Calculated properties

## ligand redistribution TaH3Cl2(g) + SiH4(g) → TaH4Cl(g) + SiH3Cl(g)
PW6B95-D3(BJ)//ωB97X-D3(BJ) results
remark: not checked against measurements
ΔrH(298 K): 123.5 kJ/mol

## the gas-phase protolysis TaF5 + HBr → TaBrF4 + HF
PW6B95-D3(BJ)//ωB97X-D3(BJ) results
remark: the same calculation in ωB97M-V missed its lab check on transition metals' reaction enthalpies
ΔrH(298 K): 31.1 kJ/mol

## MoOCl2F2 + HF → MoOClF3 + HCl (gas-phase protonolysis)
ωB97M-V//ωB97X-D3(BJ) results
remark: this method missed its lab check on transition metals' reaction enthalpies
ΔrH(298 K): -20.5 kJ/mol
ΔrG(100 °C, 1 bar): -23.5 kJ/mol
ΔrG(200 °C, 1 bar): -24.3 kJ/mol
ΔrG(300 °C, 1 bar): -25.1 kJ/mol
ΔrG(400 °C, 1 bar): -25.9 kJ/mol

## MoCl3F2 + HF → MoCl2F3 + HCl (gas-phase protonolysis)
r2SCAN-D4//ωB97X-D3(BJ) results
remark: the same calculation in ωB97M-V missed its lab check on transition metals' reaction enthalpies
ΔrH(298 K): -6.5 kJ/mol